We ran harmonic transition-state theory on RPBE//rev-vdW-DF2 on the surface reaction HCl(ads) → Cl(ads) + H(ads) on Rh(111) (remark: no saddle was found on the path) and found that its 300 °C reverse rate constant per site at unit coverages, log10(k/s⁻¹) is 3.7 and its log₁₀ of the surface reaction probability per collision from the gas phase at 300 °C is -2.3.
We ran HSE06 on r2SCAN+rVV10 geometries on a 180° ferroelectric domain wall lying in the (21-30) plane of wurtzite InN (IDB*-type boundary kinked every 2½ cells, advancing by displacement of its kinks) (remark: not checked against measurements) and found that its domain wall formation energy per unit area is 228.9 mJ/m² and its energy barrier for domain-wall motion by one step, per unit area is 138.2 mJ/m².
When an O atom (bonded to 2 In, 1 Ga and 1 Zn; 2.98 Å from the defect) at an O vacancy holding two H (charge 0; as two H on metals; the missing O was bonded to 1 In and 2 Ga; nearest metals Ga at 1.6 Å, In at 2.2 Å, Ga at 2.5 Å, Zn at 2.9 Å and Ga at 3.6 Å) in reduced-density amorphous InGaZnO4 (ρ = 5.53 g cm⁻³) is calculated with DFT-r2SCAN (remark: not checked against measurements; a learned potential made the glass; with the core hole its sign may differ), the initial-state oxygen 1s core-electron binding energy minus its mean value in the film without defects is 0.41 eV and the initial-state O 1s core-level binding energy shift relative to the same atom in the defect-free structure is 0.08 eV.
When the complex formed by a P atom occupying a Si lattice site and a Ga atom occupying a Si lattice site in α-quartz silicon(IV) oxide (#154) (charge -1, spin 1/2, about C1 symmetry, nucleus: Ga with 4 O at 1.79 to 1.83 Å, part of the defect, 3.14 Å from the atom with the most spin) is calculated with PBEsol on HSE06 geometries (remark: this charge is never the stable one; the isotropic part lacks core polarization), the isotropic hf interaction constant a of ⁶⁹Ga is -2.23 MHz and the Ga-69 dipolar hyperfine constant A_dip (A∥ = A_iso + 2A_dip) is 0.28 MHz.
We ran RPBE//r2SCAN+rVV10 on the reaction NH3(g) → NH2* + H* (dissociative adsorption; NH2 goes to the Ga atom and H to the N atom) at two bonded surface atoms (bare Ga and bare N) on clean (10-10)-oriented GaN surface (periodic surface cell, 1.32 nm²) (remark: not checked against measurements; a state may be no true minimum) and found that its reaction energy ΔE, separated reactants → product is -1.37 eV.
When dissociation of adsorbed cyclo[CH(SiCl2)CHCHCHCH] into cyclo[CH(SiCl)CHCHCHCH]* and Cl* on Co/Si-terminated CoSi(100) is calculated with r2SCAN+rVV10//rev-vdW-DF2 (remark: not checked against measurements; the slab's lower magnetic state isn't used), the ΔE_r (each adsorbed species calculated separately) is -0.10 eV.
When gaseous SnMe2(OH) (name: hydroxodimethyltin) is calculated with binary-encounter-Bethe (BEB) theory on Hartree-Fock orbitals with an ωB97M-V threshold (remark: not checked against measurements), the total cross section for ionization by electron impact at 8 eV is 0.0705 Å², the total cross section for ionization by electron impact at 10 eV is 0.415 Å², the total cross section for ionization by electron impact at 12 eV is 0.877 Å², the total cross section for ionization by electron impact at 15 eV is 1.88 Å², the total cross section for ionization by electron impact at 20 eV is 4.53 Å² and the total cross section for ionization by electron impact at 30 eV is 8.19 Å².
We ran r2SCAN+rVV10 on wurtzite-type AlN with beryllium substituted on 12.5% and zirconium on 12.5% of the cation sites (zero pressure, one Al36Be6Zr6N48 SQS) (remark: not checked against measurements) and found that its a-axis lattice constant is 3.157 Å and its unit-cell edge c is 4.925 Å.
We ran LAK on r2SCAN geometries on an O atom (bonded to 2 In and 1 Ga at 1.84 to 2.16 Å) in non-crystalline In-Ga oxide of metal composition In:Ga = 2:1 (sample 1, generated by quenching, no defect introduced) (remark: such values missed their lab check; a learned potential made the glass) and found that its ¹⁷O quadrupolar coupling constant C_Q is 4.91 MHz.
When a Mo interstitial defect in zinc-blende gallium monoarsenide (#216) is calculated with DD-RSH-CAM (remark: a lower state may be missing; this method missed its lab check on levels), the spectral width of the emission at room temperature (h⁺ capture, initial q = 0) is 0.23 eV.
When bis(cyclopentadienyl)ruthenium adsorbed on silicon (100) surface, 2×1 dimer reconstruction, with one hydrogen atom on each dimer atom (1.18 nm² supercell, gas pressure 10 Pa) is calculated with transition-state theory on rev-vdW-DF2//r2SCAN+rVV10 (remark: not checked against measurements), the base-10 logarithm of the equilibrium fractional coverage of the intact adsorbate at 250 °C, without reactions is -8.0.
We ran DFT-HSE06 on the complex formed by a H interstitial defect and an O-site vacancy in hexagonal lanthanum sesquioxide (#164) (charge -2, spin 3/2, on the O site with 4 La at a mean 2.39 Å, about C3v symmetry, nucleus: O with 4 La at 2.31 to 2.46 Å, 2.41 Å from the atom with the most spin, mean of 3 alike) (remark: the ground state is unsure; the sign means little, as η is near 1) and found that its e²qQ/h for ¹⁷O is 1.16 MHz and its EFG asymmetry (V_xx − V_yy)/V_zz is 0.91.